Ho3 O6 Sc1 in R-3, rhombohedral was studied in r²SCAN, where its mass per unit volume equals 7.63 g/cm3 and its decomposition energy (negative if stable) equals -7 meV per atom.
Within r²SCAN, Br4 Cl1 O3 Y1 in Pc, monoclinic is found to have an electronic dielectric constant of 4.41.
Within GGA-PBE, As1 C1 Mg3 in Pm-3m, cubic is found to have a mass per unit volume of 3.20 g/cm3, a decomposition energy (negative if stable) of 256 meV per atom, a cohesive energy (E_coh) of 3.12 eV per atom and a DOS(E_F) of 0.78 per eV per atom.
P3 Pd7 Sc1 Sr2 in I-4m2, tetragonal was studied in r²SCAN, where its mean atomic volume equals 17.9 Å³ per atom.
Hf1 O6 Sr2 Zr1 in P21/c, monoclinic was studied in r²SCAN, where its static dielectric constant ε_0 equals 32.6.
Within phonons alone in r2SCAN, at 300 K, hafnium monosilicide in Cmcm, orthorhombic is found to have an electron λ_mfp (300 K, r2SCAN) of 20.1 nm.
Within r²SCAN, Li3 S4 V1 in P-43m, cubic is found to have a static dielectric constant ε_0 of 4.0.
Within r2SCAN+rVV10, Hf1 I6 Rb2 in P4/mnc, tetragonal is found to have a conduction-band density of states effective mass of 4.55 m_0, an effective electron mass m_n* in the direction of lowest mass of 0.87 m_0, a heaviest principal electron mass of 1.95 m_0, a splitting between the lowest and next conduction bands at the conduction band minimum of 0.00 eV, a valence-band DOS effective mass of 3.04 m_0 and an effective hole mass m_h* along the direction of smallest mass of 0.94 m_0.
Within r2SCAN+rVV10, Cl6 Na3 Sc1 in P21/c, monoclinic is found to have a mean atomic volume of 22.9 Å³ per atom.
Within GGA-PBEsol, YSc2Rh in Pnma is found to have a mean atomic volume of 22.4 Å³ per atom.
Ag2 Ge1 S4 Sr1 in I222, orthorhombic was studied in r2SCAN+rVV10, where its ΔE_f equals -0.89 eV per atom.
Ag1 Pd3 Sr2 in P63/mmc, hexagonal was studied in anisotropic Eliashberg theory in PBEsol, where its superconducting transition temperature from anisotropic Eliashberg theory equals 0.0 K.
Within vdW-DF3-opt2, IrO3 in Cmcm is found to have a mean atomic volume of 12.0 Å³ per atom.
Ga5 Ni1 Sc1 in P4/mmm, tetragonal was studied in anisotropic Eliashberg theory in PBEsol, where its superconducting transition temperature from anisotropic Eliashberg theory equals 0.3 K.
Within r²SCAN, As2 Ba1 Cd2 in P-3m1, trigonal is found to have a mean atomic volume of 27.7 Å³ per atom.
Within r2SCAN+rVV10, CsRbS in P4/nmm is found to have a mean atomic volume of 37.3 Å³ per atom.